Calculated properties

Al1 Cr1 Ga2 S6 (C2/c, monoclinic) was studied in r2SCAN, where its mean Bader charge on gallium atoms equals 1.35 e, its mean Bader charge on aluminum atoms equals 2.37 e, its mean Bader charge on chromium atoms equals 1.43 e and its mean Bader charge on sulfur atoms equals -1.08 e.
Hf8C4N3 (C2/m) was studied in r2SCAN, where its mean Bader charge on hafnium atoms equals 1.85 e, its mean Bader charge on carbon atoms equals -2.22 e and its mean Bader charge on nitrogen atoms equals -1.97 e.
SrLaPt8B2 (P6/mmm) was studied in r2SCAN, where its mean Bader charge on strontium atoms equals 1.41 e, its mean Bader charge on lanthanum atoms equals 1.77 e, its mean Bader charge on platinum atoms equals -0.48 e and its mean Bader charge on boron atoms equals 0.32 e.
chromium gallium carbide (P63/mmc, hexagonal) was studied in r2SCAN, where its mean Bader charge on chromium atoms equals 1.03 e, its mean Bader charge on gallium atoms equals -0.47 e and its mean Bader charge on carbon atoms equals -1.59 e.
Ag1 Sn2 Sr3 (Pnma, orthorhombic) was studied in r2SCAN, where its mean Bader charge on strontium atoms equals 1.35 e, its mean Bader charge on silver atoms equals -0.81 e and its mean Bader charge on tin atoms equals -1.61 e.
Br2 Cs2 I4 Tc1 (C2/m, monoclinic) was studied in r²SCAN+rVV10, where its mean Bader charge on cesium atoms equals 0.83 e, its mean Bader charge on technetium atoms equals 1.18 e, its mean Bader charge on iodine atoms equals -0.45 e and its mean Bader charge on bromine atoms equals -0.52 e.
Within r²SCAN+U, Hf1 O6 Sr2 V1 (C2/m, monoclinic) is found to have a mean Bader charge on strontium atoms of 1.62 e, a mean Bader charge on hafnium atoms of 2.64 e, a mean Bader charge on vanadium atoms of 2.25 e and a mean Bader charge on oxygen atoms of -1.36 e.
Al1 Co28 (I-43m, cubic) was studied in r2SCAN, where its mean Bader charge on cobalt atoms equals -0.07 e and its mean Bader charge on aluminum atoms equals 1.85 e.
Within r2SCAN, In3 Mg6 Zn1 (P21/m, monoclinic) is found to have a mean Bader charge on magnesium atoms of 1.33 e, a mean Bader charge on zinc atoms of -1.74 e and a mean Bader charge on indium atoms of -2.07 e.
In2 Pd9 Y1 (P4/mmm, tetragonal) was studied in r2SCAN, where its mean Bader charge on yttrium atoms equals 1.73 e, its mean Bader charge on palladium atoms equals -0.38 e and its mean Bader charge on indium atoms equals 0.84 e.
Within r2SCAN, Sc4 Y3 (C2/m, monoclinic) is found to have a mean Bader charge on yttrium atoms of 0.42 e and a mean Bader charge on scandium atoms of -0.22 e.
RbKPbO3 (C2/c) was studied in r2SCAN, where its mean Bader charge on rubidium atoms equals 0.85 e, its mean Bader charge on potassium atoms equals 0.83 e, its mean Bader charge on lead atoms equals 1.92 e and its mean Bader charge on oxygen atoms equals -1.20 e.
Within r2SCAN, Mg3 Sc1 Sn4 Sr2 (P-4m2, tetragonal) is found to have a mean Bader charge on strontium atoms of 1.40 e, a mean Bader charge on scandium atoms of 1.42 e, a mean Bader charge on magnesium atoms of 1.44 e and a mean Bader charge on tin atoms of -2.14 e.
Al1 Bi1 Hf2 Pt2 (I-42d, tetragonal) was studied in r2SCAN, where its mean Bader charge on hafnium atoms equals 1.79 e, its mean Bader charge on platinum atoms equals -2.57 e, its mean Bader charge on aluminum atoms equals 1.73 e and its mean Bader charge on bismuth atoms equals -0.16 e.
Ga3Cm(BO3)4 (R32) was studied in r2SCAN, where its mean Bader charge on gallium atoms equals 2.09 e, its mean net Bader charge per curium atom equals 2.22 e, its mean Bader charge on boron atoms equals 2.43 e and its mean Bader charge on oxygen atoms equals -1.52 e.
Within r2SCAN, Ag1 Cu4 Sb1 (F-43m, cubic) is found to have a mean Bader charge on copper atoms of -0.04 e, a mean Bader charge on silver atoms of 0.05 e and a mean Bader charge on antimony atoms of 0.10 e.
Within r2SCAN, Ge3 La3 Zn1 (Imm2, orthorhombic) is found to have a mean Bader charge on lanthanum atoms of 1.30 e, a mean Bader charge on zinc atoms of -0.41 e and a mean Bader charge on germanium atoms of -1.16 e.
As1 P3 Y4 (Cmmm, orthorhombic) was studied in r2SCAN, where its mean Bader charge on yttrium atoms equals 1.85 e, its mean Bader charge on arsenic atoms equals -1.80 e and its mean Bader charge on phosphorus atoms equals -1.87 e.
Within r²SCAN+U, Mn1 Na1 O7 P2 (P21, monoclinic) is found to have a mean Bader charge on sodium atoms of 0.91 e, a mean Bader charge on manganese atoms of 1.98 e, a mean Bader charge on phosphorus atoms of 3.88 e and a mean Bader charge on oxygen atoms of -1.52 e.
alpha-NbO2 (I41/a) was studied in r2SCAN, where its mean Bader charge on niobium atoms equals 2.46 e and its mean Bader charge on oxygen atoms equals -1.23 e.
Within r2SCAN, La4Cu2In5 (P2/m) is found to have a mean Bader charge on lanthanum atoms of 1.30 e, a mean Bader charge on copper atoms of -0.89 e and a mean Bader charge on indium atoms of -0.69 e.
Au2 Mg5 Pd1 (Pbam, orthorhombic) was studied in r2SCAN, where its mean Bader charge on magnesium atoms equals 1.53 e, its mean Bader charge on palladium atoms equals -2.62 e and its mean Bader charge on gold atoms equals -2.53 e.
Within r²SCAN+rVV10, SrPt2Bi4 (P42/mnm) is found to have a mean Bader charge on strontium atoms of 1.43 e, a mean Bader charge on platinum atoms of -1.06 e and a mean Bader charge on bismuth atoms of 0.17 e.
Within r²SCAN+U, Co1 Cu1 O7 P2 (P1, triclinic) is found to have a mean Bader charge on copper atoms of 1.33 e, a mean Bader charge on cobalt atoms of 1.49 e, a mean Bader charge on phosphorus atoms of 3.90 e and a mean Bader charge on oxygen atoms of -1.52 e.